Task: estimate the rev-vdW-DF2 result for outward diffusion of F at the Si-terminated tetragonal MoSi2(112) surface (the most weakly bound atom of an adsorbed layer of 9.7 F atoms/nm² (8 per cell), with the others left on the surface, from its most stable site up to 2.15 Å deep to that on the surface) (remark: not checked against measurements; a whole plane shifted sideways, so it may depend on the slab's size; a lower route may have been missed; rough, as the saddle is mainly a motion of other atoms).
Answer: ZPE correction to E_a -0.02 eV and rate prefactor ν at 300 °C 7e+12 s⁻¹